DFT results

| Compound | Symmetry | System | Functional | Remark | Result |
|---|---|---|---|---|---|
| rutile TaO2 | P42/mnm | -1.2% biaxial strain in the (110) plane | TPSS | - | density of states within about 0.2 eV of the Fermi level 0.360 states/eV per atom |
| CuAuAgSn$_2$ | P3m1 | - | optB88-vdW | doubtful: it relaxed to a cell whose proportions differ from the given one's by over 8% | density of states within about 0.2 eV of the Fermi level 0.426 states/eV per atom |
| Cs2CrBr6 | Fm-3m | - | optB88-vdW | - | density of states within about 0.2 eV of the Fermi level 1.226 states/eV per atom; spin polarisation near the Fermi level 60.84 %; largest spin moment on one atom 2.504 μB |
| W2TaSe6 | Cm | on the lattice of W2VSe6 | r2SCAN+D3(BJ) | - | density of states within about 0.2 eV of the Fermi level 0.367 states/eV per atom |
| AuAg$_4$CuSn$_4$ | Pm | ε$_{biax}$ = +1% in the (100) plane | PBEsol | - | density of states within about 0.2 eV of the Fermi level 0.317 states/eV per atom; energy relative to the unstrained cell 0.740 meV/atom; mean in-plane stress, positive in tension 0.611 GPa |
| SnGe | P63mc | - | AM05 | - | density of states within about 0.2 eV of the Fermi level 0.035 states/eV per atom; energy relative to the P21 structure -60.91 meV/atom |
| Mn$_3$CoSn$_4$ | P4/mmm | - | rSCAN | - | density of states within about 0.2 eV of the Fermi level 0.499 states/eV per atom; spin polarisation near the Fermi level -14.14 %; largest spin moment on one atom 3.461 μB |
| Ti$_2$SiMoC$_4$ | P3m1 | - | HSE06 | - | density of states within about 0.2 eV of the Fermi level 0.212 states/eV per atom |
| Co2Al3 | P-3m1 | - | HSEsol | - | density of states within about 0.2 eV of the Fermi level 0.512 states/eV per atom |
| YAg | Cmcm | - | r2SCAN+SOC | - | density of states within about 0.2 eV of the Fermi level 0.837 states/eV per atom; mean Fermi velocity 3.457 10⁵ m/s |
| Hf$_2$ZrSe$_4$Te$_2$ | Cm | at 6 GPa | BEEF-vdW | - | density of states within about 0.2 eV of the Fermi level 0.212 states/eV per atom |
| S | I4/mmm | - | sX-LDA | - | density of states within about 0.2 eV of the Fermi level 0.204 states/eV per atom; mean Fermi velocity 13.95 10⁵ m/s |
| MoRu$_5$Si$_4$ | P4/mmm | - | HSE06 | - | density of states within about 0.2 eV of the Fermi level 0.212 states/eV per atom; shear modulus (Hill average) 104.6 GPa; Young's modulus (Hill average) 281.1 GPa; elastic constant C11 574.0 GPa; elastic constant C12 153.2 GPa; elastic constant C13 179.1 GPa |
| MnIrCoPb | F-43m | lattice fixed to that of MnIrCoGe | optB88-vdW | - | density of states within about 0.2 eV of the Fermi level 0.297 states/eV per atom; mean Fermi velocity 5.684 10⁵ m/s; spin polarisation near the Fermi level 55.20 %; largest spin moment on one atom 3.293 μB |
| Zr$_3$CoPd$_2$Ge$_3$ | Amm2 | lattice fixed to that of Ti$_3$CoPd$_2$Ge$_3$ | r2SCAN | - | density of states within about 0.2 eV of the Fermi level 0.620 states/eV per atom |
| MoCo$_4$Al$_5$ | P4/mmm | - | LDA | - | density of states within about 0.2 eV of the Fermi level 0.659 states/eV per atom |